[PBEsol] (100) B2Mo2Ta surface [No. 127], 9.1 Å slab: work function = 4.6 eV
[HSEsol] (100) Al2WZn surface [No. 119], 9.2 Å slab: work function = 4.3 eV